| Compound | Space group | System | Method | Remark | Result |
|---|---|---|---|---|---|
| KPb2C2O6F | P63/mmc | sheet, 2 layers | TASK | - | direction-averaged hole mass mh (harmonic mean) 2.125 mₑ |
| Ca1 Pt7 Si2 Sr2 | No. 12 | K atom occupying a Sr lattice site, 1 in 6 | HSE06 hybrid DFT | - | substitution energy E_sub 1.74 eV |
| Ge2 Ni4 Si2 Ti3 | No. 12 | Zn atom occupying a Ni lattice site, 1 in 12 | r2SCAN meta-GGA | - | theoretical occupied-unoccupied gap 0.000 eV |
| Al2 H2 Sr1(11-20) slab | No. 164 | 6.8 Å film | DFT (PBEsol) | - | slab thickness between the outermost nuclei 4.496 angstrom; minimum nearest-neighbour distance 1.718 angstrom |
| H2 Li1 N1 | No. 15 | 2D slab, 3 layers | HSE06+D3 | doubtful: two programs disagree under rVV10 | vertical distance between the top and bottom atoms 13.69 angstrom |
| Mg1 Pb6 S7(001) slab | No. 12 | 9.1 Å film | HSEsol | - | theoretical lowest direct bandgap 1.944 eV |
| Ca1 Mg5 P4(11-20) slab | No. 164 | 4.2 Å film | HSE06 hybrid DFT | - | theoretical lowest direct bandgap 2.070 eV |
| Hf3 In3 Zr1(0001) slab | No. 176 | 7.5 Å film | HSE06 hybrid DFT | - | density of states within about 0.2 eV of the Fermi energy 0.836 states/eV per atom |
| half-Heusler MgPtSn | - | - | vdW-DF-C09 | - | density of states within about 0.4 eV of the Fermi energy 0.423 states/eV per atom |
| LiMgPdSn-type CrFeCoGe(110) slab | - | 4.0 Å film | BEEF-vdW | doubtful | work function 4.64 eV |
| cubic Pu3Ga | - | - | DFT-LDA | not the ground state | density of states within about 0.2 eV of the Fermi energy 3.344 states/eV per atom; average vF 1.213 10⁵ m/s; spin polarization near the Fermi level 59.11 %; maximum local spin moment 4.747 μ_B |
| YScN2 | Pmmm | neutral N vacancy (next to 2 Sc and 4 Y), 24-atom cell, from the pure elements | HSE06 hybrid DFT | doubtful: it includes the strain energy of another functional's geometry | ΔEf 3.64 eV |
| Ba1 I1 Na1 O6 Sr1 | No. 216 | - | DFT-LDA | - | electron band mass 0.48 mₑ |
| As1 Sn3 Te2 | No. 12 | - | r2SCAN meta-GGA | doubtful: it includes the strain energy of another functional's geometry | formation energy per atom -0.15 eV per atom |
| F1 Hf9 N5 Zr3 | No. 8 | middle pair | r2SCAN meta-GGA | doubtful: the reference from which the result counts may be unsound | defect–defect interaction energy (negative if attractive) 0.040 eV |
| Hf1 Sr2 Te4 | No. 55 | - | PET-OMAD-S (machine-learned potential) | - | GH 17.64 GPa; VRH-averaged elastic modulus E 45.42 GPa; Poisson's ratio (Voigt–Reuss–Hill average) 0.288; longitudinal sound velocity vl (polycrystalline) 3.119 km s⁻¹; polycrystalline shear wave velocity 1.703 km s⁻¹; Debye temperature from elastic constants 175.0 K |
| Ag1 Mg2 Y3 | No. 123 | neutral Ag vacancy, 24-atom cell | r2SCAN meta-GGA | - | average nearest-neighbor outward relaxation at the defect site -0.013 angstrom; maximum host-atom displacement Δr_max 0.025 angstrom |
| Mg1 Ru2 Ta1 | No. 225 | neutral Mg-on-Ta antisite, 32-atom cell | LAK | - | density of states within about 0.4 eV of the Fermi energy 0.711 states/eV per atom |
| Al2 As1 In1 P2(010) slab | No. 8 | 10.0 Å film | DFT-LDA | - | electron affinity (EA) 4.60 eV |
| ordered Hf0.5Ti0.5C(100) slab | No. 59 | 9.5 Å film | r2SCAN meta-GGA | - | mean nearest-neighbour distance 2.092 angstrom; slab thickness between the outermost nuclei 7.819 angstrom; minimum nearest-neighbour distance 1.994 angstrom |
| Ca2 Ni3 O8(110) slab | No. 12 | 5.0 Å film | DFT (PBEsol) | - | electron affinity (EA) 4.92 eV |
| Al5 In1 P4 Sb2 | No. 156 | neutral Al-on-Sb antisite (next to 1 Al and 3 In), 48-atom cell | r2SCAN meta-GGA | doubtful: the average over energy may be far from the value at the Fermi level itself, and can even change the other way | density of states within about 0.4 eV of the Fermi energy 0.056 states/eV per atom |
| Be4Fe3RuSi4 | Imm2 | - | DFT (PBEsol) | doubtful: it relaxed to a cell whose proportions differ from the given one's by over 8% | formation energy per atom -0.50 eV per atom |
| La1 Rh2(10-10) slab | No. 194 | 9.3 Å film | DFT (PBEsol) | - | work function 2.85 eV |
| Ag1 Al3 Sc4 | No. 47 | - | r2SCAN meta-GGA | - | cell length a 3.398 angstrom; cell length b 4.788 angstrom; c-axis length 9.597 angstrom |
| Sr3Cd2P4 | C2/m | - | r2SCAN+D3(BJ)-ATM | - | theoretical energy band gap 0.00 eV |
| HfZrAg | P4/nmm | neutral Hf vacancy, 24-atom cell, from the pure elements | HSE06 hybrid DFT | doubtful: it includes the strain energy of another functional's geometry | ΔEf 2.75 eV |
| Bi3 Cs4 Tl1 | No. 25 | - | r2SCAN+rVV10 | - | density of states within about 0.4 eV of the Fermi energy 0.372 states/eV per atom |
| Cd1 S1 Se2 Zn2 | No. 119 | Br atom occupying a Se lattice site, 1 in 10 | r2SCAN meta-GGA | - | cell length a 4.047 angstrom; c-axis length 17.59 angstrom; mean distance between the dopant and its 4 nearest neighbours 2.765 angstrom; per-atom volume change ΔV/V0 2.308 % |
| Co3 Cr1 | - | (0001) slab, about 8 Å thick | PBEsol+SOC | doubtful | density of states within about 0.2 eV of the Fermi energy 1.009 states/eV per atom; maximum local spin moment 2.012 μ_B; max. abs. orbital moment on a single atom 0.050 μ_B |
| Hf2 P1 Zn1 Zr1 | No. 36 | - | BLYP | doubtful: it includes the strain energy of another functional's geometry | formation energy referenced to the Cmcm phases of Zr3ZnP and Hf3ZnP 1.925 meV/atom |
| AgMnSe2 | R3m | - | HISS | not the ground state | maximum local spin moment 4.271 μ_B |